Simulation summary

1. BaSr (P21/m): r2SCAN V/N 61.0 Å³/atom